Simulation summary

We ran HSE06 on a Li–S defect pair (Li(Al)–S(N)) in AlN (charge +1, spin 1, about Cs symmetry, nucleus: Al with 4 N at 1.88 to 1.90 Å, 4.62 Å from the atom with the most spin, mean of 2 alike) and found that its quadrupole coupling eQVzz/h of ²⁷Al is -2.05 MHz, its field-gradient asymmetry η is 0.89, its net spin on the atom (in its Voronoi cell) is 0.003 electrons, its net p spin on the atom (in its PAW sphere) is 0.002 electrons and its net d spin on the atom (in its PAW sphere) is 0.001 electrons.